Simulation summary

thermal ALD of ScSi on Sc/Si-terminated ScSi(010) (axes c < a < b) from Sc(Me-amd)3, then SiH3Cl, doses: 10 Pa for 2 s then 100 Pa for 10 s, with 5 s purges, Me-amd: N,N'-dimethylacetamidinate by a mean-field microkinetic model on rev-vdW-DF2 (worse than guessing on published processes) (remark: this model missed its lab check; the model has no silicide that is richer in Si; the model has no sink for the precursor's carbon, so any that stays limits growth; no growth of ScSi, with solid SiC favoured; that may be false, as this functional puts deposition too far uphill) => net growth per cycle (GPC) of Sc at 100 °C 0.00 atoms/nm², net growth per cycle (GPC) of Sc at 300 °C 0.00 atoms/nm², net growth per cycle (GPC) of Sc at 400 °C 0.0062 atoms/nm²
reaction Ti(N(CH3)2)2Cl2* → Ti(N(CH3)2)Cl2* + N(CH3)2* on Si-terminated C54-TiSi2(111) precovered with 5.1 I per nm², cell cross-section 1.36 nm^2 by harmonic transition-state theory on rev-vdW-DF2 (remark: this method missed its lab check on clean surfaces' barriers; the surface itself rearranges; only an estimate, as no saddle converged; may be too fast, as any rise to the separated fragments isn't counted) => log10(k_f/s⁻¹) at 200 °C 1.6, log10(k_f/s⁻¹) at 300 °C 3.2, log10(k_f/s⁻¹) at 400 °C 4.4
tetragonal SrTiO3 (I4/mcm), Cr on Ti's site, net spin 0 μB at charge +2 and 1 μB at charge +1 by DD-r2SCAN (remark: the same atoms are lower as another defect; a lower electronic state was found; depends on the cell's size; may include a distortion of the host itself; such values missed their lab check) => vertical emission energy for radiative capture of an electron by the defect in charge state +2 2.08 eV, Franck-Condon photoionization energy for hole release from charge +2 1.67 eV
monoclinic zirconium dioxide, O(i)-Ti(Zr) associate, charge +1, spin 1/2, about C1 symmetry, nucleus: O with 1 O at 1.35 Å and 3 Zr at 2.20 to 2.78 Å, part of the defect and with the most spin by HSE => isotropic ¹⁷O hyperfine constant A_iso -46.8 MHz, A_dip(¹⁷O) (A∥ = A_iso + 2A_dip) -102 MHz, net spin within the atom's Voronoi cell 0.550 electrons, atomic s spin population ρ_s (PAW sphere) 0.009 electrons, p contribution to the site's PAW-sphere spin magnetisation 0.494 electrons
4H-silicon carbide, C(i)-B(Si) associate, most stable geometry for each charge state by r²SCAN (remark: not checked against measurements) => Ω_rel at q = 0 2.9 Å³, strain derivative of the formation energy in charge state 0 under tensile biaxial strain in the (001) plane -89 meV/%, dE_f/dε for uniaxial stress ∥ [100] (ε > 0 in tension, q = 0, min. over orientations) -99 meV/%, strain derivative of the defect formation energy for uniaxial stress along [100] (tensile strain positive), charge state 0, maximum over defect orientations 92 meV/%
dimolybdenum carbide (Mo2C) (Pbcn), Cd solute, chemical potentials bounded by the elemental phases or spontaneous vacancy formation, competing compounds not considered by r²SCAN (remark: not checked against measurements) => activation energy for interstitial diffusion at equilibrium under Mo-rich conditions, referenced to the most stable site 5.45 eV, activation energy for interstitial diffusion at equilibrium under C-rich conditions, referenced to the most stable site 5.70 eV
pseudomorphic Ge on Si(001), interstitial H (charge -1; 1.9 Å into the Si from the interface; nearest its centre are H at 0.0 Å, Si at 1.7 Å and Si at 2.4 Å) in a stack by PBEsol on HSE06 geometries (remark: atoms' shifts narrowly missed their lab check; one small model of the interface) => initial-state Ge 2p binding energy shift due to the defect, for a single atom 4.2 Å from the defect centre -0.51 eV, average initial-state Si 2p BE shift due to the defect for 4 atoms 4.4 Å from its center -0.19 eV, initial-state Ge 2p binding energy shift due to the defect, for a single atom 4.5 Å from the defect centre -0.19 eV
gaseous InH(OH2), name: aquahydridoindium by binary-encounter-Bethe (BEB) theory on G0W0 levels//ωB97X-D3(BJ) (remark: not checked against measurements) => peak position of the electron-impact ionization cross section 71 eV
tungsten carbide (WC) (P-6m2), unsupported 3.06-nm-thick nanosheet with (11-20) faces, made, number of atomic layers: 21, T: 300 K, transport axis: [1-100] by PBEsol + non-self-consistent spin-orbit coupling on rescaled r2SCAN geometries (remark: not checked against measurements; functionals differ widely on its moments) => ballistic-limit G/W (chemical potential shift Δμ = -0.2 eV) 12.5 G₀/nm, ballistic-limit G/W (chemical potential shift Δμ = -0.1 eV) 11.8 G₀/nm, ballistic-limit G/W (chemical potential shift Δμ = +0.1 eV) 10.5 G₀/nm, ballistic-limit G/W (chemical potential shift Δμ = +0.2 eV) 10.3 G₀/nm
unsupported (-111) nanosheet comprising 6 cationic layers of m-HfO2 (P21/c), clean film with 2 Nd on the Hf sublattice and 1 O vacancy per cell (A = 44 Å²), Nd in the second-outermost cation layer by LDA on r2SCAN+rVV10 geometries (remark: the same calculation in r2SCAN+rVV10 missed its lab check; includes a move of the O vacancy to the surface) => neodymium segregation energy relative to the mid-slab position, negative values favorable -0.536 eV per Nd
Si(111) with a full layer of Br, one on each top Si atom, etch step (*Si)3SiBr + Cl(g) → Si-Cl-Si, with the radical bridging the two atoms whose bond has parted (Cl• breaking the Si-Si back bond), 1.15 nm^2 surface supercell by r2SCAN+rVV10 (remark: the saddle covers only a later part of the step) => silicon-chlorine distance in the transition-state geometry, for the bond that forms 2.08 Å, r‡(Si-Si), bond cleaved in the reaction 2.65 Å, lower bound on the imaginary-mode wavenumber of the transition state 426 cm⁻¹
amorphous GeSe2, reaction Se-Se + H2S → Se-SH + H-Se of one molecule with one Se-Se bond, at one 2.34 Å bond picked for a low transition state, with the attacked Se bonded to 1 Se and 1 Ge, and the leaving Se to 1 Se and 1 Ge at an angle of 102° to the bond by r2SCAN+rVV10 (remark: not checked against measurements; a learned potential made the glass) => pre-reactive complex energy relative to the separated reactants (free molecule and empty glass) -0.23 eV
zincblende gallium arsenide, Fe(i) center, charge +2, spin 2, about C3v symmetry, nucleus: As with 4 Ga at 2.51 to 2.52 Å and 1 Fe at 2.61 Å, 2.61 Å from the atom with the most spin by PBEsol on HSE06 geometries (remark: the isotropic part lacks core polarization; in a test radical the isotropic part was over 25% off the all-electron value) => A_iso(⁷⁵As) 7.48 MHz, ⁷⁵As dipolar hyperfine coupling A_dip (A∥ = A_iso + 2A_dip) -4.47 MHz
hafnium silicate (HfSiO4) (I41/amd), La(Hf) center, charge 0, spin 1/2, about C1 symmetry, nucleus: O with 1 Si at 1.64 Å and 2 Hf at 2.12 to 2.27 Å, 2.7 Å from the atom with the most spin by PBEsol on HSE06 geometries (remark: the defect's images may have set the spin's place) => isotropic ¹⁷O hyperfine constant A_iso -4.43 MHz, A_dip(¹⁷O) (A∥ = A_iso + 2A_dip) -2.43 MHz, oxygen-17 quadrupole coupling constant (QCC) 3.06 MHz, net spin within the atom's Voronoi cell 0.014 electrons
Ru(acac)3* → Ru(acac)2* + acac* on Zn-precovered Ru(0001) (15.7 Zn/nm²), 1.59 nm² cell, acac: acetylacetonate by harmonic transition-state theory on optB88-vdW//rev-vdW-DF2 (remark: the same calculation in rev-vdW-DF2 missed its lab check on clean surfaces' barriers; DFT didn't follow the whole path; may be too fast, as any rise to the separated fragments isn't counted) => log10(k_f/s⁻¹) at 200 °C 5.7, log10(k_f/s⁻¹) at 300 °C 6.7, log10(k_f/s⁻¹) at 400 °C 7.4, log10 of the probability of reaction per surface impingement from the gas at 300 °C -6.5
Mo occupying an interfacial Ti site in the coherent C54 TiSi2(001)/O-terminated α-quartz SiO2(0001) heterostructure, one solute atom in 0.59 nm², cells matched 1:1 at the surfaces, in-plane twist 0.1°, SiO2 strains -2.9% and -3.4%, abc setting ordered shortest to longest by GGA-PBEsol (remark: the same calculation in r2SCAN missed its lab check; an idealized interface, with no sites tried inside the SiO2; the conductor would break within itself first; the fracture surfaces are metastable; the bare oxygen-rich face may have a lower form) => Rice-Wang strengthening energy per solute atom (positive = strengthening, negative = embrittling), solute remaining on the TiSi2 surface -0.18 eV